DFT results

DFT-PBE run on Al₃InN₄ in P-43m, no. 215, neutral nitrogen vacancy (V_N), 32 atoms/cell (remark: doubtful: the moment doesn't fit the electron count, so bands are partly filled on this k-mesh) finished: net magnetic moment of the simulation cell (spin only) = 0.601 μB, highest spin moment of any atom = 0.030 μB
DFT-PBEsol run on PbSiC₂ in P3m1, no. 156, gallium dopant on a silicon site (Ga_Si) (site 2 of 3), 1 out of 9 (remark: doubtful) finished: net magnetic moment of the simulation cell (spin only) = 0.249 μB, highest spin moment of any atom = 0.028 μB
DFT-r2SCAN run on vanadium disulfide, hafnium dopant on a vanadium site (Hf_V) in a sheet, 1 out of 12 (remark: doubtful) finished: net magnetic moment of the simulation cell (spin only) = 8.515 μB
DFT (LDA) run on ScCdAlO₄ in R3m, no. 160, neutral cadmium vacancy (V_Cd), 28 atoms/cell finished: net magnetic moment of the simulation cell (spin only) = 2 μB, highest spin moment of any atom = 0.334 μB
DFT-PBE run on GaAl₃O₆ in R3, no. 146, tin dopant on an aluminum site (Sn_Al) (site 2 of 3), with 16.7% tin (remark: doubtful) finished: net magnetic moment of the simulation cell (spin only) = 0.439 μB, highest spin moment of any atom = 0.159 μB
DFT-PBE run on pyrochlore lanthanum dititanate in Fd-3m, no. 227, cerium dopant on a lanthanum site (Ce_La), 1 out of 8 finished: net magnetic moment of the simulation cell (spin only) = 0.978 μB, highest spin moment of any atom = 0.768 μB
DFT-PBE run on Sr₂HfSnO₆ in C2/m, no. 12, aluminum dopant on a tin site (Al_Sn), 1 out of 4 (remark: doubtful: the moment doesn't fit the electron count, so bands are partly filled on this k-mesh) finished: net magnetic moment of the simulation cell (spin only) = 0.781 μB, highest spin moment of any atom = 0.124 μB
DFT-PBE run on rutile TiO2 in P42/mnm, N substituting for O, 1 in 16 finished: net magnetic moment of the simulation cell (spin only) = 0.999 μB
LDA+U run on perovskite rubidium manganese fluoride in Pm-3m, no. 221, chromium dopant on a manganese site (Cr_Mn), 1 out of 8 finished: net magnetic moment of the simulation cell (spin only) = 1 μB, highest spin moment of any atom = 4.665 μB
DFT-PBEsol run on antifluorite magnesium germanide, aluminum dopant on a germanium site (Al_Ge), 1 out of 8 (remark: doubtful) finished: net magnetic moment of the simulation cell (spin only) = 0.407 μB, highest spin moment of any atom = 0.057 μB
DFT-PBE run on rhombohedral bismuth ferrite in R3c, no. 161, neutral iron vacancy (V_Fe), 30 atoms/cell finished: net magnetic moment of the simulation cell (spin only) = 0.000 μB, highest spin moment of any atom = 3.546 μB
DFT-PBEsol run on LuScSi₂O₇ in C2, no. 5, neutral fluorine interstitial (Fᵢ), 33 atoms/cell finished: net magnetic moment of the simulation cell (spin only) = 0.993 μB, highest spin moment of any atom = 0.111 μB